Computed values

Compound, Space group, System, Method, Remark, Result
amorphous SiO2 surface bearing 4.1 OH per square nanometre, -, "etch step (*O)3SiF + HF(g) + NH3(g) → (*O)2SiF2 + *OH + NH3(g) (HF breaking the Si-O back bond, with NH3 as the proton's relay), Si site with initial d(Si–F) = 1.59 Å and d(Si–O) = 1.60, 1.63, 1.63 Å, 1.45 nm² supercell", transition-state theory on HSE06-D3(BJ)//r2SCAN+rVV10, "r2SCAN+rVV10 missed its lab check on barriers; one patch of a glass that a learned potential made; one site of one small amorphous model; the products lie above the transition state; the reference surface relaxed to a lower form; the surface is metastable, as it has a lower form", "log10 of the unimolecular rate constant in s⁻¹ at 25 °C, adsorbed state to transition state 2.9; log10 of the unimolecular rate constant in s⁻¹ at 250 °C, adsorbed state to transition state 7.3; log10 of the unimolecular rate constant in s⁻¹ at 600 °C, adsorbed state to transition state 9.7"
surface reaction Al(N(CH3)2)3Cl(ads) → Al(N(CH3)2)2Cl(ads) + N(CH3)2(ads) on aluminum-terminated NiAl(100), -, -, rev-vdW-DF2, this method missed its lab check, "forward barrier Ea,fwd, referenced to the adsorbed reactant 0.69 eV"
In-Ga-O in the amorphous phase (In:Ga at. ratio 1:5), -, "O atom (bonded to 1 In and 2 Ga at 1.88 to 2.17 Å), defect-free, melt-quenched sample 8", LAK on r2SCAN geometries, "such values missed their lab check; a learned potential made the glass; the sign means little, as η is near 1", oxygen-17 quadrupolar coupling C_Q -2.80 MHz
individual Nb atom on a free-standing 1H-MoSe2 membrane with a hole of one Mo atom and the six Se atoms bonded to it, -, at the energy maximum along the penetration reaction coordinate, r2SCAN+rVV10, -, distance from the sheet's mid-plane 0.00 Å; q_Bader(Nb) 0.92 e; μ_Nb (Hirshfeld) 0.05 μ_B; total magnetization 1 μ_B; d_min(Nb–Se) 2.50 Å; d_min(Nb–Mo) 2.85 Å
cubic Sc2O3, Ia-3, "F on O's site next to a vacancy of O, charge -1, atom: O with 4 Sc at 2.03 to 2.12 Å, 4.6 Å from the defect", r2SCAN, leaves out electrons in basins with no nucleus, ground-state Bader charge of O -1.38 e; defect-induced change in the Bader charge on oxygen 0.00 e
Mo(CH3)F5···Ga(CH3)2F product complex formed by gas-phase ligand exchange between MoF6 and Ga(CH3)3, -, singlet state, ωB97X-D3(BJ), -, S − S(separated reactants) at 298 K and 1 bar -173.8 J/(mol K); internuclear distance R(F–Ga) of the additional bond between the two reactant fragments 1.99 Å; MBO of the extra F–Ga bond between the two reactants 0.35; q_Hirshfeld (first reactant fragment) -0.25 e
Si40O70 model of amorphous SiOₓ with x = 1.75, -, "one triplet O2 molecule, at one cell's bottleneck, in a ring of 7 Si and 7 O atoms, centred 1.99 Å from the nearest atom of the undisturbed glass, closest contact O to O 2.49 Å", rev-vdW-DF2 on r2SCAN+rVV10 geometries, not checked against measurements; the glass is a bond-switching model; the search can miss sites where the gas takes an electron or reacts, "permeation barrier (highest point on the lowest-barrier path through the glass, relative to the free gas) 0.83 eV; activation energy for diffusion, from the most stable site to the top of the easiest path through the glass 1.12 eV"
reaction Ru(C6H6)(chd)(g) + 3/2 HCHO(g) → Ru(s) + C6H6(g) + 3 C2H2(g) + 3/2 CO(g) + 5/2 H2(g), -, "chd: 1,3-cyclohexadiene", r2SCAN+rVV10//rev-vdW-DF2, "this method missed its lab check, putting depositions too far uphill", "reaction energy (electronic) 7.27 eV; ΔrG at 200 °C, pi = 1 bar for every gas 2.57 eV; ΔrG at 300 °C, pi = 1 bar for every gas 1.75 eV; ΔrG at 400 °C, pi = 1 bar for every gas 0.92 eV"